benzene adsorbed on bare Ir(111) (coverage 0.98 per nm², intact) was studied in r²SCAN+rVV10, where its minimum C-Ir distance between adsorbate C and surface Ir equals 2.17 Å and its maximum adsorption-induced C–C bond length change equals 0.086 Å.